DFT results

[DFT-r2SCAN] ZnCs2Si in No. 63: lattice parameter along the a axis = 11.63 angstrom, b = 7.873 angstrom, unit-cell parameter c = 6.657 angstrom, density = 3.914 g/cm^3, mean nearest-neighbour (NN) spacing = 3.043 angstrom, separation of the closest pair of atoms = 2.347 angstrom
[DFT-r2SCAN] In2Ag4B2PSe7 in No. 1, middle pair: lattice parameter along the a axis = 8.268 angstrom, b = 8.277 angstrom, unit-cell parameter c = 12.05 angstrom, minimum P–P separation = 3.753 angstrom
[DFT-PBEsol] Os2GdSi2 in No. 139, cobalt atom occupying an osmium lattice site (Co_{Os}), 1 in 10: lattice parameter along the a axis = 4.105 angstrom, unit-cell parameter c = 9.709 angstrom, ⟨d⟩ from the doped site to its 4 NNs = 2.313 angstrom, atomic volume change ΔΩ/Ω0 = -1.152 %
[DFT-r2SCAN] Ag5Pt5Sr2 in No. 47, aluminum atom occupying a platinum lattice site (Al_{Pt}) (next to 5 Ag and 3 Pt), 1 in 10: lattice parameter along the a axis = 4.518 angstrom, b = 5.464 angstrom, unit-cell parameter c = 9.619 angstrom, ⟨d⟩ from the doped site to its 8 NNs = 2.681 angstrom, atomic volume change ΔΩ/Ω0 = -0.111 %
[DFT-r2SCAN] CaSr2O3 in No. 164, barium atom occupying a strontium lattice site (Ba_{Sr}), 1 in 8: lattice parameter along the a axis = 3.585 angstrom, unit-cell parameter c = 8.812 angstrom, ⟨d⟩ from the doped site to its 6 NNs = 2.642 angstrom, atomic volume change ΔΩ/Ω0 = 2.103 %
[DFT-r2SCAN] MgHfZr6 in P4/mmm, Ti substituting for Zr (next to 4 Hf and 8 Zr), 1 in 24: lattice parameter along the a axis = 4.493 angstrom, unit-cell parameter c = 8.988 angstrom, ⟨d⟩ from the doped site to its 12 NNs = 3.124 angstrom, atomic volume change ΔΩ/Ω0 = -0.891 %
[DFT-r2SCAN] alpha-cesium tetraiodocadmate, indium atom occupying a cadmium lattice site (In_{Cd}), 1 in 4: lattice parameter along the a axis = 8.090 angstrom, b = 8.442 angstrom, unit-cell parameter c = 11.19 angstrom, ⟨d⟩ from the doped site to its 4 NNs = 2.948 angstrom, atomic volume change ΔΩ/Ω0 = 0.903 %
[r2SCAN+D3(BJ)] HfTiSe3Te in P21/m, Ta substituting for Ti, 1 in 4: lattice parameter along the a axis = 6.408 angstrom, b = 3.690 angstrom, unit-cell parameter c = 12.68 angstrom, ⟨d⟩ from the doped site to its 6 NNs = 2.604 angstrom, atomic volume change ΔΩ/Ω0 = 0.201 %
[DFT-r2SCAN] rhombohedral potassium niobate, zinc atom occupying a niobium lattice site (Zn_{Nb}), 1 in 7: lattice parameter along the a axis = 5.701 angstrom, unit-cell parameter c = 6.984 angstrom, ⟨d⟩ from the doped site to its 6 NNs = 2.101 angstrom, atomic volume change ΔΩ/Ω0 = 0.738 %
[DFT-r2SCAN] GaAu2MgBa in No. 119: lattice parameter along the a axis = 4.457 angstrom, unit-cell parameter c = 12.09 angstrom
[r2SCAN+D3(BJ)] manganese(II) fluorosulfate in No. 147: lattice parameter along the a axis = 5.128 angstrom, unit-cell parameter c = 6.686 angstrom, density = 2.760 g/cm^3, mean nearest-neighbour (NN) spacing = 1.531 angstrom, average interlayer distance d = 6.686 angstrom [measured: MnS2O6F2 (phase not stated): density = 2.64 g/cm³ (powder, 296 K, displacement in CCl4)]
[DFT-HSE06] CdCu2SiS4 in No. 31, tellurium atom occupying a sulfur lattice site (Te_{S}) (site 2 of 3), 1 in 16: lattice parameter along the a axis = 7.703 angstrom, b = 6.535 angstrom, unit-cell parameter c = 6.345 angstrom, ⟨d⟩ from the doped site to its 4 NNs = 2.576 angstrom, atomic volume change ΔΩ/Ω0 = 2.426 %
[DFT-r2SCAN] AlWNb2C2 in No. 186, tin atom occupying an aluminum lattice site (Sn_{Al}), 1 in 8: lattice parameter along the a axis = 3.089 angstrom, unit-cell parameter c = 19.05 angstrom, ⟨d⟩ from the doped site to its 12 NNs = 2.987 angstrom, atomic volume change ΔΩ/Ω0 = 0.739 %
[DFT-r2SCAN] Nb4Ba5O15 in No. 164, tin atom occupying a niobium lattice site (Sn_{Nb}) (6-fold site), 1 in 4: lattice parameter along the a axis = 5.828 angstrom, unit-cell parameter c = 11.85 angstrom, ⟨d⟩ from the doped site to its 6 NNs = 2.075 angstrom, atomic volume change ΔΩ/Ω0 = 0.905 %
[DFT-r2SCAN] NiLaP in No. 194, oxygen atom occupying a phosphorus lattice site (O_{P}), 1 in 12: lattice parameter along the a axis = 4.012 angstrom, unit-cell parameter c = 16.59 angstrom, ⟨d⟩ from the doped site to its 3 NNs = 2.369 angstrom, atomic volume change ΔΩ/Ω0 = 0.576 %
[DFT-r2SCAN] Pb2MgSe3 in No. 164, sulfur atom occupying a selenium lattice site (S_{Se}) (site 3 of 4), 1 in 18: lattice parameter along the a axis = 4.177 angstrom, unit-cell parameter c = 20.89 angstrom, ⟨d⟩ from the doped site to its 6 NNs = 2.986 angstrom, atomic volume change ΔΩ/Ω0 = -0.574 %
[DFT-PBEsol] SnNi2Nb, film, in (110) orientation,, about 11 Å thick: lattice parameter along the a axis = 4.327 angstrom, b = 6.119 angstrom, mean nearest-neighbour (NN) spacing = 2.563 angstrom, thickness excluding van der Waals radii = 9.299 angstrom
[DFT-r2SCAN] ordered ZnS0.6Te0.4 in No. 160, bismuth atom occupying a sulfur lattice site (Bi_{S}) (site 3 of 3), 1 in 12: lattice parameter along the a axis = 4.040 angstrom, unit-cell parameter c = 49.84 angstrom, ⟨d⟩ from the doped site to its 4 NNs = 2.610 angstrom, atomic volume change ΔΩ/Ω0 = 2.017 %
[DFT-PBEsol] Zn6Co6Mg in No. 12: lattice parameter along the a axis = 9.606 angstrom, b = 8.302 angstrom, unit-cell parameter c = 4.810 angstrom
[DFT-r2SCAN] MgSr5 in No. 155, lanthanum atom occupying a strontium lattice site (La_{Sr}) (next to 3 Mg and 9 Sr), 1 in 20: lattice parameter along the a axis = 7.088 angstrom, unit-cell parameter c = 20.16 angstrom, ⟨d⟩ from the doped site to its 12 NNs = 3.986 angstrom, atomic volume change ΔΩ/Ω0 = -1.950 %
[r2SCAN+rVV10] WMo3S2Te6 in Cm: lattice parameter along the a axis = 28.54 angstrom, b = 3.440 angstrom, unit-cell parameter c = 5.952 angstrom
[DFT-r2SCAN] IrMoV2 in No. 225, tungsten atom occupying a vanadium lattice site (W_{V}), 1 in 16: lattice parameter along the a axis = 6.074 angstrom, ⟨d⟩ from the doped site to its 8 NNs = 2.671 angstrom, atomic volume change ΔΩ/Ω0 = 0.809 %
[DFT-r2SCAN] Ca5In2 in C2/c, Zn substituting for In, 1 in 8 (remark: doubtful: a label or description may not fit the structure that was computed): lattice parameter along the a axis = 10.72 angstrom
[DFT-r2SCAN] InCd2Sc3O8 in No. 8, gallium atom occupying a cadmium lattice site (Ga_{Cd}) (site 2 of 2), 25% Ga: lattice parameter along the a axis = 18.20 angstrom, b = 3.453 angstrom, unit-cell parameter c = 5.970 angstrom, ⟨d⟩ from the doped site to its 4 NNs = 1.868 angstrom, atomic volume change ΔΩ/Ω0 = -1.512 %